Formula	Symmetry	System	Method	Computed E_g [eV]
Al5 As4 P1	R3m	(112̄0) surface plane, 8.0 Å thick layer	PBE+D3	1.2